Simulation summary

When tetragonal Zr2TiPtN (P4/mmm) is calculated with r2SCAN, the principal component of the electric field gradient at the zirconium site is -11.0 ×10²¹ V/m², the asymmetry parameter of the electric field gradient at Zr is 0.16, the magnitude of the Zr quadrupole coupling constant is 46.7 MHz, the Zr NQR frequency ν_NQR (highest line) is 13.9 MHz, the principal component of the electric field gradient at the titanium site is -10.0 ×10²¹ V/m² and the asymmetry parameter of the electric field gradient at Ti is 0.00.
When Ti3Si (I-4) is calculated with r2SCAN, the largest sphere-integrated spin magnetic moment is 0.40 Bohr magnetons, the splitting between spin-up and spin-down bands averaged over the top 1 eV of filled states is 0.026 eV, the avg. spin splitting (CBM to CBM + 1 eV) is 0.043 eV, the maximum spin polarisation of the current is 17 % and the ΔE (lowest non-altermagnetic order minus lowest altermagnetic order) is -0.3 meV per magnetic atom.
We ran HSE06 on CaZr2S4 (Cmcm) and found that its computed bandgap is 0.00 eV.
We ran r2SCAN on orthorhombic YSnSi (Cmcm) and found that its modulus of rigidity is 46.4 GPa, its E-modulus is 115 GPa, its Poisson's ratio ν is 0.24, its mass density is 5.60 g/cm³, its bulk modulus B is 69.5 GPa and its universal anisotropy index A^U is 0.87.
We ran r2SCAN on rhombohedral Tl2InAlF6 (R-3) and found that its enthalpy of formation is -2.69 eV atom⁻¹.
When Sc2PtAuGa4 (Amm2) is calculated with r2SCAN, the Sc 3d PDOS at E_F (states/eV/Sc atom) is 0.50, the Pt 5d PDOS at E_F (states/eV/Pt atom) is 0.11, the Au 5d PDOS at E_F (states/eV/Au atom) is 0.057, the Ga 4s PDOS at E_F (states/eV/Ga atom) is 0.012 and the Ga 4p PDOS at E_F (states/eV/Ga atom) is 0.14.
We ran r2SCAN on AuIn2 (C2/m) and found that its spectral extent of optical hyperbolicity is 0.00 eV and its avg. Im ε_inter for λ from 800 to 2500 nm is 43.
We ran r2SCAN on tetragonal Ca2RhCu3Ga4 (P-4m2) and found that its ε_2 at 0.5 eV excluding the intraband (Drude) term is 68, its ε_2 at 0.75 eV excluding the intraband (Drude) term is 68, its ε_2 at 1 eV excluding the intraband (Drude) term is 42, its ε_2 at 1.25 eV excluding the intraband (Drude) term is 31, its ε_2 at 1.5 eV excluding the intraband (Drude) term is 27 and its ε_2 at 2 eV excluding the intraband (Drude) term is 14.
We ran r²SCAN+U+rVV10 on monoclinic TlBiCuCl6 (C2) and found that its principal component of the electric field gradient at the copper site is -15.2 ×10²¹ V/m², its asymmetry parameter of the electric field gradient at Cu is 0.02, its magnitude of the Cu quadrupole coupling constant is 81.1 MHz and its Cu NQR frequency ν_NQR (highest line) is 40.5 MHz.
When monoclinic BaSnTe3 (C2/m) is calculated with r²SCAN+rVV10, the hole effective mass m_h* at 4° to the [101] axis is 0.37 m0, the hole mass along the b-axis is 0.95 m0 and the hole eff. mass (24° from c) is 1.0 m0.
When monoclinic Co2Sb3Te (Pm) is calculated with r2SCAN, the volume-normalized absorption cross section of a small nanosphere in water (400–700 nm) is 7.7 μm²/μm³ and the volume-normalized absorption cross section of a small nanosphere in water (700–1350 nm) is 2.9 μm²/μm³.
When La3Co2Ge2 (Immm) is calculated with r2SCAN, the average Bader volume per La atom is 24.5 Å³, the average Bader volume per Co atom is 18.3 Å³ and the average Bader volume per Ge atom is 28.4 Å³.